First-principles data

| formula | system | functional | remark | A_iso(⁴³Ca) [MHz] | anisotropic ⁴³Ca hyperfine constant b (A∥ = a + 2b) [MHz] |
|---|---|---|---|---|---|
| 2H-aluminum nitride | pair made of substitutional Mg on the Al site and substitutional Ca on the Al site, charge 0, spin 1, about Cs symmetry, nucleus: Ca with 4 N at 2.18 to 2.25 Å, part of the defect, 2.22 Å from the atom with the most spin | r²SCAN on HSE06 geometries | the ground state is unsure; the isotropic part lacks core polarization | -16.1 | -3.38 |